First-principles data

Compound & System & Functional & Remark & Result \\
\hline
CH$_2$-bridged OSG (SiCOH) with CH$_2$ at 25% of the bridging sites (modeled as Si$_{32}$C$_{16}$O$_{48}$H$_{32}$) & reaction Si-O + HCl → Si-Cl + H-O of one molecule with one Si-O bond, attack on Si bonded to 3 O and 1 C, cleaving one typical 1.63 Å bond to O that bridges 2 Si at 140° & PBE0-D3(BJ) on r2SCAN+rVV10 geometries & the glass is a bond-switching model & calculated gamma-point energy gap of the simulation cell before exposure to the molecule 7.01 eV; calculated zone-centre energy gap of the cell before the neighbouring molecule reacts 7.04 eV \\
InGaZnO$_4$ glass & reaction Zn-O + HF → Zn-F + H-O of one molecule with one Zn-O bond, at one 1.99 Å bond picked for a low product, with the attacked Zn bonded to 4 O, and the leaving O to 1 Ga, 1 Zn and 1 In at angles of 100° and 116° to the bond & PBE0-D3(BJ) on r2SCAN+rVV10 geometries & a learned potential made the glass; the molecule falls apart with no barrier & calculated Γ-point electronic gap of the cell in the reaction's final state 3.46 eV \\
BPSG with an atomic ratio B:P:Si = 3:2:14 (modeled as Si$_{28}$B$_6$P$_4$O$_{75}$) & reaction P-O + HF → P-F + H-O of one molecule with one P-O bond, attack on P with 4 O ligands, at one bond of length 1.56 Å selected for a low TS, leaving O attached to 1 P and 1 Si at 147° relative to the bond & r2SCAN+rVV10 & the glass is a bond-switching model & calculated gamma-point energy gap of the simulation cell before exposure to the molecule 5.61 eV; calculated zone-centre energy gap of the cell before the neighbouring molecule reacts 5.62 eV; calculated Γ-point electronic gap of the cell in the reaction's final state 5.62 eV \\
Y$_2$Si$_2$O$_7$ glass & reaction Y-O + H2O → Y-OH + H-O of one molecule with one Y-O bond, at one 2.26 Å bond picked for a low product, with the attacked Y bonded to 8 O, and the leaving O to 1 Si and 2 Y at angles of 98° and 141° to the bond & PBE0-D3(BJ) on r2SCAN+rVV10 geometries & a learned potential made the glass; the attacked bond doesn't fully break & calculated Γ-point electronic gap of the cell in the reaction's final state 6.89 eV \\